Within LAK with a full core hole on r2SCAN geometries, an O atom (neighbours Zn at 1.89 Å (which has 4 O), Zn at 1.91 Å (3 O), In at 2.07 Å (5 O); 2.46 Å from the defect) at an O vacancy (charge 0; the missing O was bonded to 1 In, 1 Ga and 1 Zn; nearest metals In at 1.4 Å, Ga at 1.6 Å, Zn at 2.3 Å, Zn at 2.8 Å and Zn at 3.0 Å) in amorphous InGaZnO4 (1 eV broadening, energy scale calibrated to ZnO's measured peak) (remark: not checked against measurements; a learned potential made the glass) is found to have an O K-edge absorption cross section at the 1st of 3 peaks of 0.85 Mb, an absolute height of the 2nd of 3 peaks in the oxygen K-edge absorption spectrum of 0.95 Mb and a σ_peak (O K-edge XAS, peak 3 of 3) of 0.47 Mb.